Computed values

crystal; symmetry; system; theory; remark; result
Pd₃CoSe₂Te₂; No. 156; +1.2% equibiaxial strain in (0001); DFT (PBE); doubtful; N(E) within ~0.2 eV of E_F 0.746 states/eV per atom
Th₂Tl; No. 140; -; DFT (r2SCAN); -; lowest zone-centre optic mode frequency (negative when imaginary) 42.60 cm⁻¹
TaRuO₄; No. 14; -; DFT (r2SCAN); -; theoretical bandgap 0.00 eV
Cs₂PbSnI₆; No. 83; (001) plane strained biaxially by -3.6%, remaining dimensions unchanged; PET-OMat-S (machine-learned potential); -; "E_strain 14.72 meV per atom; average in-plane stress (tensile positive) -1.458 GPa"
SnPb3; Fm-3m; on the lattice of ZnPb3; DFT (PBEsol); -; N(E) within ~0.2 eV of E_F 0.574 states/eV per atom
LiGaC; No. 216; -; DFT (PBEsol); doubtful; "⟨d_NN⟩ 2.160 Å; a 4.989 Å; average distance from the Li site to its 4 nearest neighbors 2.160 Å"
CdZn3Te4; P3m1; -1.2% biaxial strain in the (0001) plane; DFT (r2SCAN); -; m_e* 0.12 m₀
YSc₂In₃N₆; No. 12; +0.5% equibiaxial strain in (010); revTPSS; -; m_e* 0.20 m₀
Dy₂FeGe₃; No. 194; -; DFT (PBE); -; "a 8.364 Å; lattice parameter c 7.804 Å"
SnSiO₄; No. 65; -; DFT (PBE); -; lowest zone-centre optic mode frequency (negative when imaginary) 142.3 cm⁻¹
Hf3SiSe8; C2/m; -; DFT (PBEsol); -; atomic volume 23.3 Å³/atom
Sn₃CGe₂; No. 119; -; PET-OMat-S (machine-learned potential); -; elastic constant C44 41.29 GPa